First-principles data

| Compound | Space group | Functional | Permittivity at 633 nm (ε1) | Permittivity at 633 nm (ε2) |
|---|---|---|---|---|
| YAu2Si2 | P4/nmm | r2SCAN | 9.2 | 26 |